First-principles data

## Na3Mn2SbO6 [C2/m]
r2SCAN+U results
rms displacement along one axis at 298 K (Na): 0.102 Å
rms displacement along one axis at 298 K (Mn): 0.077 Å
rms displacement along one axis at 298 K (Sb): 0.059 Å
rms displacement along one axis at 298 K (O): 0.078 Å